Calculated properties

Crystal & Symmetry & System & Method & Remark & Result \\
\hline
O-site Cl in amorphous In-Ga mixed oxide ([In]:[Ga] = 2:1) & - & oxygen site, original nearest neighbors: Ga 1.85 Å, In 2.07 Å, In 2.11 Å & DD-PBE0 & a learned potential made the glass; not checked against measurements; one site in one model; may include the glass's own relaxation & (+/-) charge transition level below the CBM -1.24 eV \\
wurtzite AlN & P63mc & Gd on Al's site & HSE06 hybrid DFT & - & full width at half maximum of the emission band at room temperature for electron capture at charge +1 0.59 eV \\
amorphous-phase HfSiO$_{4}$ & - & reaction Si-O + H2O → Si-OH + H-O of one molecule with one Si-O bond, at one 1.65 Å bond picked for a low transition state, with the attacked Si bonded to 4 O, and the leaving O to 1 Si and 2 Hf at angles of 102° and 127° to the bond, at the transition state & r2SCAN+rVV10 & a learned potential made the glass; other bonds change too; the highest of 2 saddles; the attacked bond doesn't fully break; a higher saddle may lie on the way & d(Si–O) between the attacked and leaving atoms 1.76 Å; distance of the molecule's oxygen atom from the attacked silicon atom 2.37 Å; distance between the attacking molecule's oxygen and the transferring hydrogen 2.29 Å; leaving O–transferred H separation 1.01 Å \\
HF-adsorbed fluorinated wurtzite ZnO(0001) (5.5 HF/nm² on a surface with 5.6 bridging F/nm²) & - & reaction HF(g) → HF(surface, split or whole), lateral cell area of 1.08 nm² & rev-vdW-DF2//r2SCAN+rVV10 & not checked against measurements; a rebuilt layer, which a real surface needn't reach; the polar slab has an unscreened field & mean ΔE$_{rxn}$ from zero up to this coverage -1.36 eV; mean ΔE$_{rxn}$ from 3.7 nm⁻² up to this coverage -1.49 eV \\
Cu(111) + 1.1 Br nm⁻² (terrace) & - & etch step *CuBr + *Br → CuBr2(g) (the Cu is an adatom, and takes Br from the terrace), lateral cell area of 0.88 nm² & r2SCAN+rVV10 & not checked against measurements; the open-shell product is less sure & ΔE to the separated products 3.47 eV; desorption energy of the product molecule 3.51 eV \\
gas-phase negative-ion formation process GaH + e⁻ → H + Ga⁻ & - & - & PBE0-D3(BJ)//ωB97X-D3(BJ) & not checked against measurements; an atom's spin-orbit lowering may be too small & 0 K thermochemical limit for the reaction 2.35 eV \\
Y_Hf–V_O complex at the 180° (100) domain wall in orthorhombic Pca2_1 Hf$_{0.5}$Zr$_{0.5}$O$_{2}$ & - & opposite tetragonal pattern in the two domains, no polar-layer offset, cation species alternating plane by plane along [001], defect complex of charge +1 at fractional coordinates (0, 0, 0) and (-0.25, -0.25, 0.25) of the nonpolar parent phase, 3-fold oxygen site, one complex per 51 Å² of wall & r2SCAN+rVV10 & not checked against measurements; uncorrected for its images' field, which can attract the wall & absolute value of the defect energy difference between the two domains 0.007 eV \\
a-InGaZnO$_{4}$ cooled at a rate of 3 × 10¹² K/s & - & Ga atom (bonded to 4 O; 3.55 Å from the defect) at interstitial H (charge -1; as a hydroxyl; nearest metals Zn at 2.3 Å, Zn at 2.6 Å, Zn at 2.6 Å, In at 2.7 Å and Zn at 2.9 Å) & LAK on r2SCAN geometries & such values missed their lab check; a learned potential made the glass; metals trap two of the electrons, and in HSE06 such forms are almost never as stable as charge +1; includes a lasting rearrangement of the glass & ⁷¹Ga quadrupole coupling C_Q (eQV_zz/h) 17.8 MHz \\
amorphous indium gallium zinc oxide with an atomic ratio of In:Ga:Zn = 1:3:2 & - & O atom (neighbours Ga at 1.82 Å (which has 5 O), Zn at 1.91 Å (4 O), Zn at 2.07 Å (5 O)), defect-free quenched configuration #4 & r2SCAN ΔSCF & not checked against measurements; a learned potential made the glass & O 1s chemical shift in binding energy, referenced to the average of all O sites in the defect-free film -0.83 eV \\
2×1-reconstructed (100) face of germanium with each row consisting of identically oriented OH–Ge–Ge–H dimers & - & band of the Ge-O stretch of OH bonded to Ge (one mode per cell) at the reacting site after the step O-H* + Hf(NMe2)4 → O-Hf(NMe2)3* + HNMe2, lateral cell size 1.3 nm² & DFT (PBEsol) & the product may have lower forms & average interatomic distance in the bonds that stretch 1.785 Å \\
beta-silicon nitride & - & point defect P$_{\mathrm{Si}}$, charge +1, atom: N with 1 P at 1.65 Å and 2 Si at 1.78 Å, 1.7 Å from the defect & r2SCAN meta-GGA & - & N Bader charge q (ground state) -2.23 e; Δq$_{Bader}$(N) relative to the pristine bulk 0.08 e \\
aqueous cleavage of the Si-O bond of Si(CH2Cl)(OH)2-OSiH3 (a cluster model of a low-k film or a silane's monolayer) by H3PO4 & - & with 3 extra explicit water molecules and 1 M etchant, via an associative route & ωB97M-V/SMD//B3LYP-D4 & this method missed its lab check & Gibbs free energy barrier at 25 °C (largest rise from the reactants or any preceding minimum) 82.0 kJ/mol; log10 of the Eyring rate constant per bond (s⁻¹) at 25 °C and 1 M etchant -1.6; log10 of the bimolecular Eyring rate constant per bond (L mol⁻¹ s⁻¹, 25 °C, dilute limit) -1.6 \\